[dielectric-dependent r2SCAN hybrid on r2SCAN geometries] boron phosphide (BP) (#216), Ga substituting for P at the B core of a 30° Shockley partial, Burgers vector 1/6⟨112⟩, line along ⟨110⟩, glide plane (111), core structure: glide set, with its core atoms paired along the line, one defect per 12.8 Å of line (remark: the same calculation in r2SCAN missed its lab check in Si): Eb to the dislocation (Eb > 0 attractive), EF at midgap, q_core = 0, q_bulk = -1 = 0.87 eV
[HSE06 on r2SCAN geometries] silicon (Si) (#227), Nb substituting for Si at the interstitial-type Frank partial, Burgers vector 1/3⟨111⟩, line along ⟨110⟩, fault plane (111), core structure: 5/7 ring, with every atom fourfold, one defect per 15.4 Å of line (remark: the same calculation in r2SCAN missed its lab check): dislocation binding energy of the defect with charge 0, positive if attractive = 2.19 eV
[r2SCAN on PBEsol geometries] tantalum (Ta) (#229), Y_Ta at the 71° mixed 1/2⟨111⟩ dislocation, slip vector 1/2⟨111⟩ on (110), line sense along ⟨111⟩, one defect per 8.5 Å of dislocation length (remark: this method missed its lab check): defect–dislocation binding energy, positive for attraction = 1.13 eV
[r²SCAN] BAs (F-43m), interstitial Be at the B core of the 30° Shockley partial, Burgers vector 1/6⟨112⟩, line along ⟨110⟩, glide plane (111), core structure: glide set, with its core atoms paired along the line, one defect per 13.5 Å of line (remark: this method missed its lab check in Si; the clean dislocation would itself be charged): Eb to the dislocation (Eb > 0 attractive), EF at midgap, q_core = 0, q_bulk = +2 = 2.77 eV
[r²SCAN] GaN (P63mc), Zn on Ga's site at the threading mixed (a+c) dislocation, Burgers vector 1/3⟨11-23⟩, line along [0001], glide plane (1-100), lowest core structure found, one defect per 10.4 Å of line (remark: this method missed its lab check in Si; may not be converged with the cell's size; the clean core glided as it trapped holes): binding energy to the dislocation (positive = attractive) at a Fermi level 0.5 eV above the VBM = 1.22 eV, binding energy to the dislocation (positive = attractive) at a Fermi level 1.99 eV above the VBM = 0.79 eV
[r²SCAN] gallium antimonide (GaSb) (#216), B_Ga substitutional defect at a 30° Shockley partial with Ga core, Burgers vector 1/6⟨112⟩, line along ⟨110⟩, glide plane (111), core structure: glide set, with its core atoms paired along the line, one defect per 17.3 Å of line (remark: this method missed its lab check in Si): dislocation binding energy of the defect with charge 0, positive if attractive = 0.34 eV
[dielectric-dependent r2SCAN hybrid on r2SCAN geometries] carbon (C) (#227), perfect 60° dislocation with an interstitial C at its core,, Burgers vector 1/2⟨110⟩, line along ⟨110⟩, glide plane (111), core structure: glide set, with a 5/7 ring and its core atoms paired along the line, one defect per 10.1 Å of line (remark: the same calculation in r2SCAN missed its lab check in Si): dislocation binding energy of the defect with charge 0, positive if attractive = 8.30 eV
[r²SCAN] CdTe (F-43m), Al on Cd's site at the perfect screw dislocation, Burgers vector 1/2⟨110⟩, line along ⟨110⟩, core structure: shuffle set, in the middle of a six-membered ring, one defect per 18.5 Å of line (remark: this method missed its lab check in Si): binding energy to the dislocation (positive = attractive) at a Fermi level 0.12 eV above the VBM = 0.08 eV, binding energy to the dislocation (positive = attractive) at a Fermi level 1.07 eV above the VBM = 0.08 eV
[HSE06 on r2SCAN geometries] gallium arsenide (GaAs) (#216), Be interstitial at the As-core 30° Shockley partial dislocation, Burgers vector 1/6⟨112⟩, line along ⟨110⟩, glide plane (111), core structure: glide set, with its core atoms paired along the line, one defect per 16.0 Å of line (remark: the same calculation in r2SCAN missed its lab check in Si): binding energy to the dislocation (positive = attractive) at a Fermi level 0.12 eV above the VBM = 0.76 eV, binding energy to the dislocation (positive = attractive) at a Fermi level 0.93 eV above the VBM = 2.04 eV
[PBEsol] platinum (Pt) (#225), silver replacing platinum at the pure edge (1/2)⟨110⟩ dislocation, slip vector 1/2⟨110⟩ on (111), line sense along ⟨112⟩, one defect per 9.6 Å of dislocation length (remark: the same calculation in r2SCAN missed its lab check in other metals): defect–dislocation binding energy, positive for attraction = 0.26 eV
[PBEsol] gold (Au) (#225), tungsten replacing gold at the pure edge (1/2)⟨110⟩ dislocation, slip vector 1/2⟨110⟩ on (111), line sense along ⟨112⟩, one defect per 10.0 Å of dislocation length (remark: the same calculation in r2SCAN missed its lab check in other metals; only the best place tried, as it's hardly bound or is repelled): defect–dislocation binding energy, positive for attraction = -0.02 eV
[RPBE on PBEsol geometries] tungsten (W) (#229), V substituting for W at a ⟨100⟩ edge dislocation, dislocation with b = ⟨100⟩ lying along ⟨011⟩ in the (011) slip plane, defect–image distance 8.9 Å along the line (remark: the same calculation in r2SCAN missed its lab check): defect–dislocation binding energy, positive for attraction = 0.55 eV
[dielectric-dependent r2SCAN hybrid on r2SCAN geometries] zinc sulfide (ZnS) (#216), Li_Zn substitutional defect at a 30° Shockley partial with Zn core, Burgers vector 1/6⟨112⟩, line along ⟨110⟩, glide plane (111), core structure: glide set, unreconstructed, one defect per 15.2 Å of line (remark: the same calculation in r2SCAN missed its lab check in Si; includes the potential of a charged line, which depends on the cell): dislocation binding energy of the defect with charge -1, positive if attractive = 0.94 eV
[HSE06 on r2SCAN geometries] germanium (Ge) (#227), Ge-site Hf impurity at the 90-degree Shockley partial dislocation, Burgers vector 1/6⟨112⟩, line along ⟨110⟩, glide plane (111), core structure: glide set, with the double-period reconstruction, one defect per 16.1 Å of line (remark: the same calculation in r2SCAN missed its lab check in Si; an electronic state is unsure): binding energy to the dislocation (positive = attractive) at a Fermi level 0.04 eV above the VBM = 1.36 eV, binding energy to the dislocation (positive = attractive) at a Fermi level 0.61 eV above the VBM = 1.56 eV
[dielectric-dependent r2SCAN hybrid on r2SCAN geometries] AlP (F-43m), Zn on Al's site at the Al core of the 30° Shockley partial, Burgers vector 1/6⟨112⟩, line along ⟨110⟩, glide plane (111), core structure: glide set, with its core atoms paired along the line, one defect per 15.5 Å of line (remark: the same calculation in r2SCAN missed its lab check in Si; includes the potential of a charged line, which depends on the cell): E_bind to the dislocation, positive when bound, EF at 55% of Eg from the valence band maximum, q_core = +1 and q_bulk = -1 = 1.19 eV
[r²SCAN] indium phosphide (InP) (#216), Cu substituting for In at the P core of a 30° Shockley partial, Burgers vector 1/6⟨112⟩, line along ⟨110⟩, glide plane (111), core structure: glide set, with its core atoms paired along the line, one defect per 16.7 Å of line (remark: this method missed its lab check in Si; includes the potential of a charged line, which depends on the cell): binding energy to the dislocation (positive = attractive) at a Fermi level 0.49 eV above the VBM = 0.57 eV, binding energy to the dislocation (positive = attractive) at a Fermi level 0.99 eV above the VBM = 0.38 eV